First-principles data

According to r²SCAN, Ni2MnZr2 (Immm) has a net moment of 0.00 μB per atom. At the r²SCAN level, Zn6RuLa2 (C2/m) shows an elastic constant (C44) of 45.2 GPa, an elastic constant (C55) of 39.1 GPa, an elastic constant (C66) of 32.7 GPa, an elastic constant (C15) of -12.6 GPa, an elastic constant (C25) of 20.0 GPa and an elastic constant (C35) of -12.5 GPa. According to r²SCAN, Hf4NiRh (I422) has an electrons per atom (filled shells, Hf 5d) of 3.0, a band centre from the Fermi level (filled shells, Hf 5d) of -1.79 eV, an electrons per atom (filled shells, Ni 3d) of 8.8, a band centre from the Fermi level (filled shells, Ni 3d) of -2.27 eV, an electrons per atom (filled shells, Rh 4d) of 8.3 and a band centre from the Fermi level (filled shells, Rh 4d) of -3.38 eV. According to r2SCAN+rVV10, RbPbNbSe4 (P21/m) has an electrons per atom (filled shells, Se 4p) of 4.6 and a band centre from the valence band top (filled shells, Se 4p) of -1.66 eV. At the r2SCAN+U level, Mn2NiO4 (P1) shows a mean electron mass of 1.70 electron masses. At the r²SCAN level, HgRbFrF4 (I4mm) shows an electron density of states mass of 0.57 m_e, an effective density of conduction states at 300 K of 1.1e+19 per cm³, a distance to the next conduction band of 3.57 eV, a hole mass of 1.3 m_e, a hole density of states mass of 3.1 m_e and an effective density of valence states at 300 K of 1.4e+20 per cm³. At the r2SCAN+rVV10 level, Sr(BF4)2 (P-3m1) shows an electron mass (in the ab plane) of 0.82 m_e and an electron mass (along c) of 0.59 m_e. According to r²SCAN, the Mössbauer hyperfine parameters of 193Ir in IrCoSe6 (P-1) has an isomer shift against Ir metal (Ir) of -0.74 mm/s. At the r²SCAN level, Heusler PbPd2Sc shows a plasma frequency of 4.94 eV, a rms Fermi velocity of 6.21 ×10⁵ m/s and a resistivity times mean free path of 13.1 ×10⁻¹⁶ Ω m². According to r2SCAN+rVV10, Tl3Bi2InS6 (C2/m) has a nearest neighbours (In–S) of 2.65 Å, a nearest neighbours (Bi–S) of 2.82 Å and a nearest neighbours (Tl–S) of 3.14 Å. At the r²SCAN level, HfFeGe (P-62m) shows a field gradient Vzz (Hf) of -3.81 ×10²¹ V/m², a field gradient's asymmetry (Hf) of 0.39, a quadrupole coupling size (Hf) of 311 MHz, a highest NQR line (Hf) of 65.5 MHz, a field gradient Vzz (Fe) of -2.47 ×10²¹ V/m² and a field gradient's asymmetry (Fe) of 0.10. At the r²SCAN level, FeGa (R-3m) shows a log moment slope with log volume of 0.58 and a hydrostatic bulk modulus of 132 GPa. At the r2SCAN+rVV10 level, C3H19NNa2O12P2 (P-1) shows an energy above hull of 73 meV/atom, a cohesive energy of 4.11 eV/atom and a density of 1.92 g/cm³. According to r2SCAN shifted to the HSE06 gap, Li3YBi2S6 (C2/m) has a refractive index at long wavelengths of 2.79, an electronic permittivity of 7.76, a refractive index at 589 nm of 3.05, a birefringence at long wavelengths of 0.143, a birefringence at 589 nm of 0.196 and a Abbe number of 8.5. According to r2SCAN+U+rVV10, IrNiCl6 (P-31c) has a nearest neighbours (Ir–Cl) of 2.32 Å and a nearest neighbours (Ni–Cl) of 2.39 Å. According to r²SCAN, GaZnCa (P6_3/mmc) has a reflectance (450 nm) of 48 %, a reflectance (550 nm) of 63 %, a reflectance (633 nm) of 71 % and a reflectance (650 nm) of 71 %. At the r2SCAN+rVV10 level, CaAs (P6_3/mmc) shows a nearest neighbours (As–As) of 2.86 Å and a nearest neighbours (Ca–As) of 3.00 Å. At the r²SCAN level, Pr2B5 (C2/c) shows a mean Bader charge (Pr) of 1.39 e and a mean Bader charge (B) of -0.55 e. According to r2SCAN+U, NiW3(PO4)6 (P1) has a shear modulus of 41.5 GPa, a Young's modulus of 101 GPa, a Poisson ratio of 0.22, a density of 4.24 g/cm³, a hydrostatic bulk modulus of 58.4 GPa and a universal anisotropy index of 1.1. At the r²SCAN level, Bi2NbTi5 (P-4m2) shows a nearest neighbours (Ti–Ti) of 2.63 Å, a nearest neighbours (Ti–Nb) of 2.66 Å and a nearest neighbours (Ti–Bi) of 2.94 Å. At the r2SCAN+U shifted to the HSE06 gap level, RaUP2O8 (C2/c) shows a refractive index at long wavelengths of 1.78, an electronic permittivity of 3.16, a refractive index at 589 nm of 1.80, a birefringence at long wavelengths of 0.034, a birefringence at 589 nm of 0.038 and a Abbe number of 52. At the r²SCAN level, HfGd2O5 (C2/c) shows a distance to the next valence band of its spin of 0.05 eV. According to r2SCAN+SOC, C22H27Cl2NSn (C2) has a valence spin splitting of 10 meV and a conduction spin splitting of 9 meV. At the r2SCAN+rVV10 level, Ge5Te6 (C2/m) shows a mean Bader basin volume (Ge) of 19.2 Å³ and a mean Bader basin volume (Te) of 33.3 Å³.